Simulation summary

| crystal | space group | case | functional | remark | result |
|---|---|---|---|---|---|
| TaNb2Mo2W6 | #8 | under biaxial strain of -3% in the (100) plane, other dimensions fixed | HSE03 | - | density of states within about 0.4 eV of the Fermi energy 0.363 states/eV per atom |
| CoNiIn12 | #139 | under biaxial strain of +1.5% in the (110) plane, other dimensions fixed | DFT (PBEsol) | - | density of states within about 0.4 eV of the Fermi energy 0.567 states/eV per atom; average in-plane stress (tensile positive) 1.670 GPa |
| pyrite-type PdSe2 | - | pressurized to 2 GPa | SG4 | - | density of states within about 0.4 eV of the Fermi energy 0.553 states/eV per atom |
| ZrTi7N4 | #38 | - | DFT-LDA | - | density of states within about 0.4 eV of the Fermi energy 0.539 states/eV per atom |
| Pt6Zn3Al2Ga | #65 | - | vdW-DF | - | density of states within about 0.4 eV of the Fermi energy 0.265 states/eV per atom |
| Ti6NbAl5 | #10 | - | AM05 | - | density of states within about 0.4 eV of the Fermi energy 0.852 states/eV per atom |
| ScCoC | #131 | in the ferromagnetic phase | r²SCAN+SOC | - | density of states within about 0.4 eV of the Fermi energy 0.479 states/eV per atom; max. abs. orbital moment on a single atom 0.063 Bohr magnetons |
| NbW3S5Te3 | #156 | biaxial ε∥ = -1.5%, (0001) plane | rev-vdW-DF2 | - | density of states within about 0.4 eV of the Fermi energy 0.336 states/eV per atom; energy difference ΔE with respect to the unstrained lattice 6.101 meV/atom; average in-plane stress (tensile positive) -2.828 GPa |
| Cu3MnO4 | #65 | - | DFT (PBEsol) | - | density of states within about 0.4 eV of the Fermi energy 0.656 states/eV per atom; spin polarization ratio near the Fermi energy -23.71 %; maximum site-projected spin moment 2.375 Bohr magnetons |
| Mo3InC2 | P63/mmc | - | vdW-DF2 | - | density of states within about 0.4 eV of the Fermi energy 0.717 states/eV per atom |
| Hf3Ta4N7 | #12 | - | DFT (r2SCAN) | - | density of states within about 0.4 eV of the Fermi energy 0.239 states/eV per atom; G_VRH 135.7 GPa; isotropic Young's modulus in the Voigt–Reuss–Hill (VRH) scheme 351.6 GPa; isotropic Poisson ratio (VRH) 0.295; polycrystalline P-wave velocity 5.687 km/s; vt (polycrystal) 3.065 km/s |
| Ti7W6 | #166 | - | AM05 | - | density of states within about 0.4 eV of the Fermi energy 1.159 states/eV per atom |
| Cu2PbSeS2 | #9 | - | DFT (PBEsol) | - | density of states within about 0.4 eV of the Fermi energy 0.570 states/eV per atom; G_VRH 18.15 GPa; isotropic Young's modulus in the Voigt–Reuss–Hill (VRH) scheme 49.95 GPa; isotropic Poisson ratio (VRH) 0.376; polycrystalline P-wave velocity 3.863 km/s; vt (polycrystal) 1.724 km/s |
| TaMo2Si3C6 | #156 | - | rSCAN | - | density of states within about 0.4 eV of the Fermi energy 0.300 states/eV per atom |
| V2Mo2O7 | C2/m | - | DFT (PBEsol) | - | density of states within about 0.4 eV of the Fermi energy 0.550 states/eV per atom; spin polarization ratio near the Fermi energy 77.63 %; maximum site-projected spin moment 1.781 Bohr magnetons |
| La4Ni3PtO10 | #2 | biaxial ε∥ = -1%, (001) plane | DFT (PBEsol) | - | density of states within about 0.4 eV of the Fermi energy 0.199 states/eV per atom; spin polarization ratio near the Fermi energy -28.25 %; maximum site-projected spin moment 1.265 Bohr magnetons |
| BeAg2SnTe4 | #42 | - | DFT-LDA | - | density of states within about 0.4 eV of the Fermi energy 0.303 states/eV per atom |
| Zn2SbTi3O8 | #166 | biaxial ε∥ = +2%, (10-10) plane | HSE12+SOC | - | density of states within about 0.4 eV of the Fermi energy 0.169 states/eV per atom |
| Mg4Pd3Cu | #63 | - | r²SCAN+D3(BJ)+SOC | - | density of states within about 0.4 eV of the Fermi energy 0.340 states/eV per atom |
| HfPt6Ge6 | P6/mmm | - | DFT (PBEsol) | - | density of states within about 0.4 eV of the Fermi energy 0.573 states/eV per atom |
| Cr2AuSe4 | #227 | - | DFT (PBEsol) | - | density of states within about 0.4 eV of the Fermi energy 0.378 states/eV per atom; spin polarization ratio near the Fermi energy 59.51 %; G_VRH 20.69 GPa; isotropic Young's modulus in the Voigt–Reuss–Hill (VRH) scheme 57.50 GPa; C11 109.0 GPa; C12 75.60 GPa |
| NbW3Se7Te | #156 | +3% strain applied along the [1-100] axis | GFN1-xTB (tight binding) | - | density of states within about 0.4 eV of the Fermi energy 0.356 states/eV per atom |
| Mn3Se4 | #227 | - | HSE12s | - | density of states within about 0.4 eV of the Fermi energy 0.318 states/eV per atom; spin polarization ratio near the Fermi energy 89.78 %; maximum site-projected spin moment 4.590 Bohr magnetons |
| Mg3WPd12 | #123 | pressurized to 12 GPa | DFT (PBEsol) | - | density of states within about 0.4 eV of the Fermi energy 0.689 states/eV per atom |
| In5AlP2As4 | #99 | - | MS-B86bl | - | density of states within about 0.4 eV of the Fermi energy 0.427 states/eV per atom |
| YSn3 | #123 | - | hybrid DFT (HSE06) | - | density of states within about 0.4 eV of the Fermi energy 0.407 states/eV per atom |
| Ti2Co2SiGe | Pmc21 | Pmc21 order with 67% unlike pairs | hybrid DFT (HSE06) | - | density of states within about 0.4 eV of the Fermi energy 0.500 states/eV per atom |
| CoAu3In3Sn | #25 | spin polarisation off | DFT-LDA | - | density of states within about 0.4 eV of the Fermi energy 0.583 states/eV per atom |
| Ba3CoNb2O9 | #164 | strained +2.25% in shear between [0001] and [11-20] | DFT (r2SCAN) | doubtful: the run may have ended in a false, metastable or unconverged electronic or spin state | density of states within about 0.4 eV of the Fermi energy 0.172 states/eV per atom; spin polarization ratio near the Fermi energy -100 % |
| NbWRu2Ni4Si10 | #5 | pressurized to 3 GPa | DFT (r2SCAN) | - | density of states within about 0.4 eV of the Fermi energy 0.243 states/eV per atom |
| Mg2Cu3Ge | #194 | - | WC | - | density of states within about 0.4 eV of the Fermi energy 0.232 states/eV per atom |
| Sr3Ga2S6 | #139 | - | vdW-DF | - | density of states within about 0.4 eV of the Fermi energy 0.194 states/eV per atom |